* Au$_2$In (space group I4/mmm, no. 139): AM05 elastic constant C13 104.9 GPa, elastic constant C33 232.9 GPa, elastic constant C44 23.57 GPa, Poisson's ratio (Hill average) 0.420, longitudinal speed of sound in a polycrystal 3.004 km/s, transverse speed of sound in a polycrystal 1.117 km/s
* Cu$_2$ZnAl (space group Fm-3m, no. 225), using the Ir$_2$ZnAl cell parameters: rSCAN density of states within about 0.2 eV of the Fermi level 0.174 states/eV per atom, mean Fermi velocity 14.49 10⁵ m/s
* ordered CaS$_{0.5}$Se$_{0.5}$ (space group P4/mmm, no. 123), ε$_{biax}$ = +1.5% in the (001) plane: DFT-r2SCAN lattice constant a 4.183 Å, lattice constant c 5.798 Å, density 3.130 g/cm³, mean distance to the nearest neighbour 2.899 Å, shortest distance from Ca to its first shell of neighbours 2.899 Å, longest distance from Ca to its first shell of neighbours 2.958 Å
* CaNiZnAl$_2$ (space group I4mm, no. 107): DFT-r2SCAN formation energy -0.37 eV per atom